Compound  Space group  Functional  V/N [A^3/atom]
Br4 Ca2 Cd1 I2  C2/m  rVV10  34.0